When surface decomposition of MoOCl* to MoCl* + O* on the Si termination of Mo3Si(110) is calculated with optB88-vdW//rev-vdW-DF2 (remark: this method puts whole depositions too far uphill), the ΔrE for separately adsorbed species is 0.30 eV.
When (Mg, Ti)-codoped w-AlN with Mg on 12.5% and Ti on 12.5% of cation sites (zero external stress, single Al36Mg6Ti6N48 SQS cell, lowest-lying free (unconstrained) switching path found, 48-f.u. cell) is calculated with HSE06 on r2SCAN+rVV10 geometries (remark: not checked against measurements), the energy barrier for polarization reversal is 67.7 meV per formula unit.
We ran rev-vdW-DF2 on adsorbed N(CH3)3 on Al-terminated RuAl(100) and found that its closest N(ads)–Al(surf) contact is 2.26 angstrom and its internal C-N bond length of the adsorbate is 1.48 angstrom.
When the 180° wall between polar domains on the (31-40) plane of wurtzite CuBr (IDB* wall with one kink per 3.5 unit cells, moving by kink propagation, -3% biaxial strain in the basal plane) is calculated with DFT (PBEsol) (remark: not checked against measurements; the cell's two walls may interact; a lower form on the path isn't counted), the domain wall formation energy per unit area is -64.6 mJ/m² and the domain-wall motion barrier per unit wall area is 24.7 mJ/m².
We ran r2SCAN on PBEsol geometries on H randomly substituted for N in TiN (space group Fm-3m, #225) (concentration 12% on the nitrogen sublattice, 5.8 per 100 sites overall) and found that its DOS at EF is 0.39 states/(eV atom).
When an In substitutional on Si in Si2CN4 (space group Aea2, #41) is calculated with r2SCAN meta-GGA, the shortest In–N separation, defect charge 0 is 2.04 angstrom, the off-center displacement of In (charge state 0) is 0.25 angstrom, the shortest In–N separation, defect charge -1 is 2.05 angstrom, the off-center displacement of In (charge state -1) is 0.38 angstrom, the shortest In–N separation, defect charge -3 is 2.32 angstrom and the off-center displacement of In (charge state -3) is 1.00 angstrom.
We ran B2GP-PLYP-D3(BJ)//ωB97X-D3(BJ) on the gas-phase dissociative electron attachment e⁻ + GaMe2(NHtBu) → GaMe(NHtBu)⁻ + CH3 (remark: not checked against measurements) and found that its 0 K thermochemical threshold energy is 2.01 eV.
When the gas-phase dissociative electron attachment e⁻ + C2F5CN → CF2CF2CN⁻ + F (parent molecule: pentafluoropropionitrile) is calculated with B2GP-PLYP-D3(BJ)//ωB97X-D3(BJ) (remark: not checked against measurements), the 0 K thermochemical threshold energy is 2.96 eV.
When Sc-doped wurtzite AlN with Sc on 33.3% of cation sites, confined to alternate (0001) planes (supercell of Al32Sc16N48, σij = 0 for all components) is calculated with r2SCAN+rVV10 (remark: this method missed its lab check), the piezoelectric coupling coefficient kt^2 is 13.7 %.
When hexagonal ZnO (P63mc) in which F substitutes for 2.08% of the O (dopant concentration 8.8×10²⁰ cm⁻³) (periodic dopants in charge state q = 0, undoped lattice parameters from r2SCAN, w/o SOC) is calculated with LAK on r2SCAN geometries (remark: not checked against measurements), the M_rms·V_cell for dopant scattering of electrons (q = 0.60 Å⁻¹, states 1.05 eV from Ec) is 37 eV Å³.
We ran HSE06 ΔSCF on r2SCAN+rVV10 geometries on a Cl atom (in ClSi; bonded to Si) of reacted SiCl2 (split into ClSi (on Si) and Cl (on Si)) on adsorbate-free Si(100) with buckled Si-Si dimers in a p(2×2) arrangement (θ = 0.85 nm⁻²) (remark: not checked against measurements; other products may be lower) and found that its ΔBE(Cl 2p3/2) vs. Cl bonded to Si in SiCl2(g) is -1.77 eV.
We ran ωB97M(2)//PBE0-D3(BJ) on the gas-phase reaction YCl2(OEt) → YCl2 + OEt (remark: not checked against measurements) and found that its ΔH_diss(298 K) of the bond is 487.6 kJ mol⁻¹.
We ran r2SCAN meta-GGA on an O atom (bonded to 1 Ga and 3 Zn; 3.88 Å from the defect) at interstitial H (charge -1; as H on metal; nearest metals Zn at 1.6 Å, Zn at 1.9 Å, Ga at 2.2 Å, Ga at 3.0 Å and Ga at 3.1 Å) in amorphous Ga-Zn-O with Ga:Zn = 1:1 (remark: not checked against measurements; a learned potential made the glass; usually not the lowest form at this charge; without the cell's charged background, about 0.2 eV higher per unit of positive charge; with the core hole its sign may differ) and found that its initial-state O 1s binding energy relative to the average for oxygen in the defect-free film is -0.10 eV and its initial-state ΔBE(O 1s) vs. the same atom without the defect is -0.16 eV.
We ran detailed balance with unit sticking on optB88-vdW//rev-vdW-DF2 on adsorbed SiF2 on Si-terminated CoSi2(111) (remark: the same calculation in rev-vdW-DF2 missed its lab check on binding energies) and found that its log10 k_des(200 °C) in s⁻¹ is -2.8, its log10 k_des(300 °C) in s⁻¹ is 0.5 and its log10 k_des(400 °C) in s⁻¹ is 2.9.
We ran DD-RSH-CAM on a Na substitutional on Ti in rutile (TiO2) and found that its shortest Na–O separation, defect charge +1 is 2.10 angstrom, its off-center displacement of Na (charge state +1) is 0.12 angstrom, its shortest Na–O separation, defect charge -3 is 2.16 angstrom and its off-center displacement of Na (charge state -3) is 0.01 angstrom.
When cleavage of the SnF–H bond in gas-phase SnHF is calculated with CCSD(T)//ωB97X-D3(BJ) (remark: not checked against measurements), the bond strength (BDE, 0 K) is 2.56 eV.
We ran rev-vdW-DF2 on the reaction cyclo[C(C(C)(CH))CHCHC(CH2)CHCH]* → cyclo[C(CC)CHCHC(CH2)CHCH]* + CH* on Ru(0001) (remark: not checked against measurements) and found that its ΔrE for separately adsorbed species is -0.15 eV.
We ran r2SCAN meta-GGA on a Si substitutional on Hf in ZrHfO4 (space group Pc, #7) (polar orthorhombic phase, Hf and Zr in alternate (001) planes, charge 0, C1 symmetry, local vibrational mode: the highest of 3) (remark: its lab check passed, but had no case like this; the structure may be metastable in r2SCAN) and found that its harmonic vibrational frequency shift on substituting ³⁰Si for the defect's ²⁸Si is -14.5 cm^-1 and its harmonic wavenumber shift Δν for ¹⁸O-for-¹⁶O substitution at one oxygen atom 1.62 Å from the defect's silicon is -17.5 cm^-1.
When a surface F atom (bonded to 2 Al; 0.2 Å above the adsorbate-free surface's top heavy atom) beside reacted BCl3 (split into BCl2 (on O) and Cl (on Al)) on amorphous Al2O3 surface at a coverage of 7.2 F atoms per nm² (θ = 0.90 nm⁻²) is calculated with HSE06 ΔSCF on r2SCAN+rVV10 geometries (remark: its lab check passed, but had no case like this; one small patch, and a learned potential made the glass; the surface is metastable, as it has a lower form; other products may be lower), the F 1s core ionization energy (relative to the vacuum level of the surface with no adsorbate, calibrated using one experimental peak) is 692.97 eV.
When cleavage of the GaF–I bond in gas-phase GaFI is calculated with ωB97M-V//ωB97X-D3(BJ) (remark: not checked against measurements), the bond strength (BDE, 0 K) is 0.60 eV.
We ran B3LYP-D4/C-PCM with no outer waters on the aqueous [Ba(NH3)(H2O)8]²⁺ ion (capped square antiprismatic, singlet) and found that its harmonic wavenumber of the highest-frequency mode is 3852 cm^-1.
When Pca2₁ Hf0.5Zr0.5O2 with 25% Ti on the cation sites (stress-free, single Hf12Zr12Ti8O64 special quasirandom structure, collective polarization reversal through the nonpolar tetragonal intermediate) is calculated with r2SCAN+rVV10 (remark: the tetragonal structure is no minimum here, so the path may pass by others), the average volume per cation in the transition-state structure is 32.85 Å3 and the calculated band-gap energy (at the transition state) is 3.31 eV.
We ran RPBE//rev-vdW-DF2 on the reaction Hf(N(CH3)2)(NH3)* → Hf(N(CH3)2)* + NH3* on Hf/N-terminated HfN(100) (remark: the program warned about an electronic state) and found that its barrier height from the adsorbed reactant to the transition state is 1.03 eV.
When a defect pair of a C substitutional on O and a F interstitial defect in α-quartz SiO2 (space group P3221, #154) (lowest-energy configuration for each charge state) is calculated with HSE06 hybrid DFT (remark: the supercell may bias an open shell's anisotropy; not checked against measurements), the formation energy relative to the unstrained crystal at -1.5% hydrostatic volume strain, defect charge 0 is 58 meV, the formation energy relative to the unstrained crystal at +1.5% hydrostatic volume strain, defect charge 0 is -52 meV, the change in defect formation energy at -2% biaxial strain in the (001) plane for charge state 0 is 167 meV, the change in defect formation energy at +2% biaxial strain in the (001) plane for charge state 0 is -135 meV, the change in defect formation energy at -1% strain under uniaxial stress along [100] for charge state 0, most favorable orientation is 18 meV and the change in defect formation energy at +1% strain under uniaxial stress along [100] for charge state 0, most favorable orientation is -58 meV.
We ran r2SCAN with HSE06 band edges + a polaron self-interaction correction on a Bi substitutional on Si in sinoite (Si2ON2) (remark: spin-orbit coupling matters here, and is left out; a charge may not be stable; the host's gap may be too narrow; this method missed its lab check) and found that its acceptor level (0/-) above Ev is 2.77 eV and its acceptor level (0/-) below Ec is 3.85 eV.
We ran DFT (PBEsol) on F segregated at the Σ9 (114)[1-10] symmetric tilt grain boundary in fcc Ir (A = 1.25 nm² per solute) (remark: the same calculation in r2SCAN missed its lab check) and found that its solute binding energy at the most stable site relative to a substitutional site in bulk Ir, negative if bound is -1.57 eV.
When a N substitutional on O in cubic Sc2O3 (lowest-energy configuration for each charge state) is calculated with HSE06 hybrid DFT (remark: not checked against measurements), the charge-state +2 relaxation volume, Fermi level pinned to the valence band edge is 5.5 Å3 and the relaxation volume in charge state +2 with the Fermi level at the conduction band minimum is 8.1 Å3.
We ran rev-vdW-DF2 on the reaction Co(tmeda)Cl2* → Co(CH3N(CH2)CH2CH2N(CH3)CH3)Cl2* + H* on Co/Si-terminated CoSi(100) (tmeda: tetramethylethylenediamine) (remark: the barrier may be far too high, as the path may not begin at the reactant's lowest pose) and found that its TS C···H distance (bond cleavage) is 1.66 angstrom, its imaginary frequency of the transition state (magnitude, rigid slab) is 726 cm^-1, its net QTAIM charge on the adsorbate in the transition state is -0.78 e and its zero-point energy contribution to the forward activation barrier is -0.18 eV.
When gaseous Mo(OMe)4 (name: tetramethoxomolybdenum) is calculated with binary-encounter-Bethe (BEB) theory on Hartree-Fock orbitals with an ωB97M-V threshold (remark: not checked against measurements; its ionization threshold is unsure; Hartree-Fock's electronic state may differ from DFT's; a ground state's spin is unsure), the Maxwellian EII rate coefficient at kT_e = 2 eV is 8.7e-16 m³/s, the Maxwellian EII rate coefficient at kT_e = 3 eV is 4.8e-15 m³/s, the Maxwellian EII rate coefficient at kT_e = 5 eV is 2.7e-14 m³/s and the Maxwellian EII rate coefficient at kT_e = 10 eV is 1.4e-13 m³/s.
When the gas-phase ion-pair formation e⁻ + Pt(MeCp)Me2 → Pt(MeCp)Me⁺ + CH3⁻ + e⁻ is calculated with B2GP-PLYP-D3(BJ)//ωB97X-D3(BJ) (remark: not checked against measurements), the 0 K thermochemical threshold energy is 9.37 eV.
We ran rev-vdW-DF2 on CH3C(CH2)N* → CH3C(CH)N* + H* on Ni(111) and found that its TS C···H distance (bond cleavage) is 1.72 angstrom, its imaginary frequency of the transition state (magnitude, rigid slab) is 833 cm^-1, its net QTAIM charge on the adsorbate in the transition state is -0.84 e and its zero-point energy contribution to the forward activation barrier is -0.16 eV.
We ran scalar-relativistic r2SCAN on the Sr–Te pair (neutral atoms, isolated) (lowest electronic state found, positive when Te carries the partial positive charge) and found that its μ(R = 0.7 Å) is -3.43 D, its μ(R = 0.8 Å) is -3.19 D, its μ(R = 0.9 Å) is -3.40 D, its μ(R = 1 Å) is -3.67 D, its μ(R = 1.1 Å) is -3.76 D and its μ(R = 1.2 Å) is -3.63 D.